{"compound": "V2N (divanadium nitride)", "space_group": "P-31m, trigonal", "system": "bound O–vacancy pair, with the vacancy on the N site,, energetically preferred N site, O adjacent to 6 V, includes forming the vacancy, O2 gas as the oxygen source, removed atom going to pure nitrogen", "method": "PBEsol on rescaled r2SCAN geometries", "remark": "not checked against measurements", "solution energy (without zero-point energy) [eV]": -0.66, "solution energy (with zero-point energy from r2SCAN) [eV]": -0.61}
{"compound": "MoC (molybdenum monocarbide)", "space_group": "P-6m2, hexagonal", "system": "Ir dopant on a Mo site (Ir_Mo), element-rich limits at μ_i = μ_i(pure element) or where a vacancy formation energy reaches zero, other compounds neglected", "method": "RPBE on r2SCAN geometries", "remark": "not checked against measurements", "solution energy (Mo-rich, Ir from bulk Ir) [eV]": 1.50, "solution energy (C-rich, Ir from bulk Ir) [eV]": 1.13}
{"compound": "IrSi (iridium monosilicide)", "space_group": "Pnma, orthorhombic", "system": "Ti dopant on a Si site (Ti_Si)", "method": "RPBE on r2SCAN geometries", "remark": "not checked against measurements", "solution energy (against bulk Ti and bulk Si) [eV]": 0.43}
{"compound": "amorphous phase of La2Si2O7", "system": "one H2O molecule, most stable site in a single supercell, center 2.52 Å from the nearest unperturbed host atom, shortest guest–host distance d(H–O) = 1.66 Å", "method": "r2SCAN on r2SCAN+rVV10 geometries", "remark": "not checked against measurements; a learned potential made the glass; for the intact gas, which may also react with the glass", "solution energy (from the free gas, negative if bound) [eV]": -0.87}
{"compound": "TaN", "space_group": "P-62m", "system": "Re on Ta's site, the lowest of the inequivalent sites", "method": "RPBE on r2SCAN geometries", "remark": "not checked against measurements; may not be converged with the cell's size", "solution energy (against bulk Re and bulk Ta) [eV]": 3.09}
{"compound": "NbN (niobium(III) nitride)", "space_group": "P-6m2, hexagonal", "system": "Sb dopant on a Nb site (Sb_Nb)", "method": "r²SCAN", "remark": "not checked against measurements", "solution energy (against bulk Sb and bulk Nb) [eV]": 5.79}
{"compound": "HfN (hafnium(III) nitride)", "space_group": "Fm-3m, cubic", "system": "Br in an interstitial position (Br_i), minimum-energy Br_N kick-out configuration, Br adjacent to 4 N and 6 Hf, N host atoms displaced from lattice sites, Br from Br2 gas", "method": "PBEsol on rescaled r2SCAN geometries", "remark": "not checked against measurements; the small cell strains the interstitial, raising its energy", "solution energy (without zero-point energy) [eV]": 10.00, "solution energy (with zero-point energy from r2SCAN) [eV]": 10.04}
{"compound": "interstitial Pt in amorphous NbN", "system": "relaxed from the largest voids, site-averaged", "method": "PBEsol on r2SCAN geometries", "remark": "not checked against measurements; a learned potential made the glass; the glass settled further at some sites", "solution energy (against bulk Pt) [eV]": 0.57}